DFT results

Crystal; System; Theory; Remark; Result
bulk BAs (F-43m) in which Mg substitutes for 6.25% of the B (N_Mg = 2.3×10²¹ cm⁻³); periodic array of neutral dopants, at the undoped r2SCAN lattice, no spin-orbit coupling; LAK on r2SCAN geometries; the same calculation in HSE06 missed its lab check; "theoretical carrier-induced bandgap shift at matched hole density (undoped host, uniform neutralising background) 0.036 eV; m*_opt (undoped host + jellium, same hole concentration) 0.389 mₑ; unscreened plasma energy of the undoped host at the same hole concentration with a jellium background 2.84 eV"
Mo-doped Zn₂SnO₄ (P₄₁₂₂), 6.25% Mo_Zn, 1.5×10²¹ cm⁻³; periodic array of neutral dopants, site beside 6 O, at the undoped r2SCAN lattice, no spin-orbit coupling; HSE06 on r2SCAN geometries; this method missed its lab check; "theoretical Δ(E_C − E_V) of the pristine host with the same density n of jellium-compensated electrons -0.165 eV; optical gap widening in a charged cell of the undoped host with as many extra electrons and a uniform positive background 1.274 eV; electron optical effective mass (undoped host, same electron concentration, jellium background) 0.440 mₑ; unscreened plasma frequency of the undoped host with the same number of electrons in a jellium background 2.20 eV"